Simulation summary

## cesium magnesium cadmium bromide Cs2MgCdBr6 [Fm-3m]
DFT-HSE06 results
calculated min. direct gap: 2.86 eV

## Ho-Ir compound Ho2Ir [Pnma], (001) surface plane
DFT-r2SCAN results
surface energy per unit area: 0.96 J/m2

## Li2Ge2TeSe2 [R-3m]
DFT-r2SCAN results
optical permittivity ε_opt: 15.60

## Zn3Ge2Te5 [R3m]
r²SCAN with independent particles and HSE06's gap results
spread of the absorption onset energy E_onset between polarisations: 0.23 eV
IPA optical dielectric constant: 16.24
maximum theoretical power conversion efficiency (PCE) of a solar absorber layer 30 nm thick: 22.9 %
abs. coeff. (589 nm): 55.63 per μm

## gadolinium titanium molybdenum oxide GdTiMoO6 [Pna2_1]
r²SCAN+U results
remark: without LO-TO splitting
highest optical phonon frequency at Γ: 840 cm^-1

## Zr7Ti2O9 [P-62m]
Meep, on r²SCAN+U results
wire-grid polarisation extinction ratio for 365 nm light: 25.3 dB
transmittance of the wire-grid polariser at a wavelength of 365 nm: 66 %

## gadolinium tungsten nitride GdWN3 [Pna2_1]
HSE06, on the structure from r²SCAN results
optical permittivity ε_opt: 10.21

## antiperovskite Sc3InN
DFT-r2SCAN results
calculated bandgap: 0.00 eV